{"formula": "Nb2V3Mn", "sg": "R-3m, #166", "xc": "r²SCAN", "quadrupole coupling size (V) [MHz]": 0.878, "highest NQR line (V) [MHz]": 0.185, "field gradient Vzz (Mn) [×10²¹ V/m²]": -0.96, "field gradient's asymmetry (Mn)": 0.07, "quadrupole coupling size (Mn) [MHz]": 7.68, "highest NQR line (Mn) [MHz]": 2.30}
{"formula": "Y2CrCoSi2C", "sg": "Cm, #8", "xc": "r²SCAN", "quadrupole coupling size (Co) [MHz]": 20.8, "highest NQR line (Co) [MHz]": 4.37, "field gradient Vzz (C) [×10²¹ V/m²]": -2.89, "field gradient's asymmetry (C)": 0.41}
{"formula": "NiGeSe", "sg": "Pca21", "xc": "r²SCAN", "quadrupole coupling size (Ge) [MHz]": 48.7, "highest NQR line (Ge) [MHz]": 8.09, "field gradient Vzz (Se) [×10²¹ V/m²]": 1.99, "field gradient's asymmetry (Se)": 0.66}
{"formula": "bismuth dioxide", "sg": "P42/mnm, #136", "xc": "r²SCAN", "quadrupole coupling size (O) [MHz]": 7.04, "highest NQR line (O) [MHz]": 2.11}
{"formula": "ordered Cs0.5K0.25Na0.25Sn", "sg": "Cmcm, #63", "xc": "r²SCAN", "quadrupole coupling size (K) [MHz]": 1.73, "highest NQR line (K) [MHz]": 0.908, "field gradient Vzz (Na) [×10²¹ V/m²]": -1.60, "field gradient's asymmetry (Na)": 0.00, "quadrupole coupling size (Na) [MHz]": 4.02, "highest NQR line (Na) [MHz]": 2.01}
{"formula": "NiPd2Ag", "sg": "P4/mmm", "xc": "r²SCAN", "quadrupole coupling size (Pd) [MHz]": 5.01, "highest NQR line (Pd) [MHz]": 1.50, "field gradient Vzz (Ag) [×10²¹ V/m²]": -0.85, "field gradient's asymmetry (Ag)": 0.00}
{"formula": "BaMg2Au2Ga2", "sg": "R-3m, #166", "xc": "r²SCAN", "quadrupole coupling size (Mg) [MHz]": 1.54, "highest NQR line (Mg) [MHz]": 0.462, "field gradient Vzz (Ga) [×10²¹ V/m²]": 9.19, "field gradient's asymmetry (Ga)": 0.00, "quadrupole coupling size (Ga) [MHz]": 38.0, "highest NQR line (Ga) [MHz]": 19.0}
{"formula": "NaBiHgCl6", "sg": "P-31c, #163", "xc": "r2SCAN+rVV10", "quadrupole coupling size (Bi) [MHz]": 37.7, "highest NQR line (Bi) [MHz]": 6.29, "field gradient Vzz (Cl) [×10²¹ V/m²]": -10.5, "field gradient's asymmetry (Cl)": 0.24, "quadrupole coupling size (Cl) [MHz]": 20.7, "highest NQR line (Cl) [MHz]": 10.5}
{"formula": "Li2Mg2RhPdZn2", "sg": "P-4m2, #115", "xc": "r²SCAN", "quadrupole coupling size (Zn) [MHz]": 5.33, "highest NQR line (Zn) [MHz]": 1.44}
{"formula": "Ca3ZnAl", "sg": "Cmcm, #63", "xc": "r²SCAN", "quadrupole coupling size (Al) [MHz]": 0.817, "highest NQR line (Al) [MHz]": 0.243}
{"formula": "Ca2InBi5", "sg": "Cmmm", "xc": "r2SCAN+rVV10", "quadrupole coupling size (In) [MHz]": 67.6, "highest NQR line (In) [MHz]": 11.2}
{"formula": "RbCu(SeO4)2", "sg": "C2/m, #12", "xc": "r²SCAN", "quadrupole coupling size (Cu) [MHz]": 77.5, "highest NQR line (Cu) [MHz]": 38.8, "field gradient Vzz (Se) [×10²¹ V/m²]": -10.3, "field gradient's asymmetry (Se)": 0.58}
{"formula": "CuAmOS", "sg": "P4/nmm, #129", "xc": "r²SCAN", "quadrupole coupling size (O) [MHz]": 0.086, "highest NQR line (O) [MHz]": 0.026, "field gradient Vzz (S) [×10²¹ V/m²]": -1.08, "field gradient's asymmetry (S)": 0.00, "quadrupole coupling size (S) [MHz]": 1.80, "highest NQR line (S) [MHz]": 0.902}
{"formula": "Sr3Mn2VO9", "sg": "P2/c, #13", "xc": "r2SCAN+U", "quadrupole coupling size (V) [MHz]": 1.29, "highest NQR line (V) [MHz]": 0.264}
{"formula": "RbTcCl6", "sg": "R-3m", "xc": "r2SCAN+rVV10", "quadrupole coupling size (Tc) [MHz]": 16.2, "highest NQR line (Tc) [MHz]": 2.70, "field gradient Vzz (Cl) [×10²¹ V/m²]": 13.6, "field gradient's asymmetry (Cl)": 0.34, "quadrupole coupling size (Cl) [MHz]": 26.8, "highest NQR line (Cl) [MHz]": 13.6}
{"formula": "ThNbC2", "sg": "Pnma, #62", "xc": "r²SCAN", "quadrupole coupling size (Nb) [MHz]": 52.4, "highest NQR line (Nb) [MHz]": 8.22}
{"formula": "Cu2AsF6", "sg": "C2/c", "xc": "r2SCAN+U+rVV10", "quadrupole coupling size (As) [MHz]": 192, "highest NQR line (As) [MHz]": 96.5}
{"formula": "HfZrZn", "sg": "I4mm, #107", "xc": "r²SCAN", "quadrupole coupling size (Zr) [MHz]": 2.27, "highest NQR line (Zr) [MHz]": 0.682, "field gradient Vzz (Zn) [×10²¹ V/m²]": -1.12, "field gradient's asymmetry (Zn)": 0.00, "quadrupole coupling size (Zn) [MHz]": 3.30, "highest NQR line (Zn) [MHz]": 0.990}
{"formula": "CaLaMg2Sn2", "sg": "P-3m1, #164", "xc": "r²SCAN", "quadrupole coupling size (La) [MHz]": 13.5, "highest NQR line (La) [MHz]": 2.89, "field gradient Vzz (Mg) [×10²¹ V/m²]": 1.70, "field gradient's asymmetry (Mg)": 0.00, "quadrupole coupling size (Mg) [MHz]": 8.16, "highest NQR line (Mg) [MHz]": 2.45}
{"formula": "TaNbNiRh", "sg": "P4mm, #99", "xc": "r²SCAN", "quadrupole coupling size (Nb) [MHz]": 20.4, "highest NQR line (Nb) [MHz]": 3.39, "field gradient Vzz (Ni) [×10²¹ V/m²]": -3.86, "field gradient's asymmetry (Ni)": 0.00, "quadrupole coupling size (Ni) [MHz]": 15.1, "highest NQR line (Ni) [MHz]": 7.55}
{"formula": "CaPd7Ge2", "sg": "I4/mmm, #139", "xc": "r²SCAN", "quadrupole coupling size (Ge) [MHz]": 2.53, "highest NQR line (Ge) [MHz]": 0.422}
{"formula": "Ce2ONSe", "sg": "P3m1, #156", "xc": "r²SCAN", "quadrupole coupling size (N) [MHz]": 0.304, "highest NQR line (N) [MHz]": 0.228, "field gradient Vzz (Se) [×10²¹ V/m²]": 4.25, "field gradient's asymmetry (Se)": 0.00}
{"formula": "Cu2HfTe2S", "sg": "C2/m, #12", "xc": "r²SCAN", "quadrupole coupling size (S) [MHz]": 13.8, "highest NQR line (S) [MHz]": 6.90}
{"formula": "La2Al3Ge", "sg": "R-3m", "xc": "r²SCAN", "quadrupole coupling size (Al) [MHz]": 7.79, "highest NQR line (Al) [MHz]": 2.14, "field gradient Vzz (Ge) [×10²¹ V/m²]": 6.34, "field gradient's asymmetry (Ge)": 0.00, "quadrupole coupling size (Ge) [MHz]": 30.1, "highest NQR line (Ge) [MHz]": 5.01}
{"formula": "Rb5As2Br2", "sg": "Cmce, #64", "xc": "r2SCAN+rVV10", "quadrupole coupling size (Br) [MHz]": 11.0, "highest NQR line (Br) [MHz]": 5.62}
{"formula": "LiUBr2Cl4", "sg": "C2, #5", "xc": "r2SCAN+rVV10", "quadrupole coupling size (Br) [MHz]": 84.6, "highest NQR line (Br) [MHz]": 45.3}
{"formula": "CsGdMo2O8", "sg": "P2/c, #13", "xc": "r²SCAN", "quadrupole coupling size (Gd) [MHz]": 394, "highest NQR line (Gd) [MHz]": 197, "field gradient Vzz (Mo) [×10²¹ V/m²]": -7.75, "field gradient's asymmetry (Mo)": 0.39, "quadrupole coupling size (Mo) [MHz]": 4.12, "highest NQR line (Mo) [MHz]": 1.20}
{"formula": "CrCoB3", "sg": "Cmcm, #63", "xc": "r²SCAN", "quadrupole coupling size (Co) [MHz]": 13.1, "highest NQR line (Co) [MHz]": 2.68}
{"formula": "BiMnO4", "sg": "Cmcm, #63", "xc": "r2SCAN+U", "quadrupole coupling size (Mn) [MHz]": 6.55, "highest NQR line (Mn) [MHz]": 1.88}
{"formula": "HfCoGa5", "sg": "P4/mmm", "xc": "r²SCAN", "quadrupole coupling size (Co) [MHz]": 3.42, "highest NQR line (Co) [MHz]": 0.733}
{"formula": "BaCu3Ga", "sg": "Imma, #74", "xc": "r²SCAN", "quadrupole coupling size (Ga) [MHz]": 21.7, "highest NQR line (Ga) [MHz]": 11.5}
{"formula": "RbMgInBr4", "sg": "P21/m, #11", "xc": "r2SCAN+rVV10", "quadrupole coupling size (Mg) [MHz]": 1.07, "highest NQR line (Mg) [MHz]": 0.316, "field gradient Vzz (In) [×10²¹ V/m²]": 3.53, "field gradient's asymmetry (In)": 0.94, "quadrupole coupling size (In) [MHz]": 66.0, "highest NQR line (In) [MHz]": 10.2}